DFT results

Compound; System; Method; Remark; Nitrogen 1s ionisation energy referred to the adsorbate-free surface's vacuum level after calibration against a single measured line [eV]; N 1s core-level shift with respect to the substrate line [eV]
β-Si3N4(0001) (6.0 NH2/nm², 6.0 NH/nm²); "N atom (in C2H7NSi; bonded to 2 C and Si) of the adsorbed product of the step N-H* + N-SiH(NMe2)2* → (N)2SiH(NMe2)* + HNMe2 (earlier: SiH(NMe2)3 binds at N-H and loses NMe2 as HNMe2), θ = 0.67 nm⁻²"; PBEsol ΔSCF on r2SCAN+rVV10 geometries; "its lab check passed, but had no case like this; the product may have lower forms"; 402.53; 1.98